## NaSrHfSbO6 in F-43m, cubic
DD-RSH-CAM with spin-orbit coupling results
computed E_gap: 7.03 eV

## V5GeSi2 in I4/mcm, tetragonal
DFT (PBEsol) results
computed E_gap: 0.00 eV